* Cl solute atom in the Σ9 (114)/[1-10] symmetric tilt GB of face-centred cubic Rh, areal solute density 1/1.23 nm⁻²: GGA-PBEsol (remark: the same calculation in r2SCAN missed its lab check) segregation energy at the most stable site, relative to a substitutional site in bulk Rh (negative = favorable segregation) -0.83 eV